Simulation summary

With PBEsol, we obtain for rhombohedral Na2SnMoO6 (#148) a lowest optical phonon frequency at Γ (imaginary shown as negative) of 66.93 cm-1. With PBEsol, we obtain for Pb2Zn2S3Se (P3m1) a lowest optical phonon frequency at Γ (imaginary shown as negative) of -26.32 cm-1.